Calculated properties

Within HSE06-D3(BJ)//r2SCAN+rVV10, the reaction O-H* + SiH(NMe2)3 → O-SiH(NMe2)2* + HNMe2 (first ligand exchange) on silanol-terminated SiO2(101) in the α-cristobalite structure, α_OH = 4.9 OH/nm² (single silanols only) (1.63 nm² cell) (remark: r2SCAN+rVV10 missed its lab check on barriers) is found to have a barrier height referenced to the adsorbed state of 0.51 eV, a saddle-point energy relative to the separated reactants of -0.49 eV, an E_b,rev referenced to the adsorbed products of 1.04 eV and an effective energy barrier including the desorption step (largest climb from any state to any later state) of 0.51 eV.
The reaction I* + H* → HI(g) (recombinative desorption) at two top atoms that surface each other across a trough (Si-I and Si-H) on H-covered Si(110) surface, apart from the reacting sites (1.25 nm² cell) was studied in r2SCAN+rVV10 (remark: this method missed its lab check on barriers; no saddle was found), where its activation barrier equals 3.17 eV.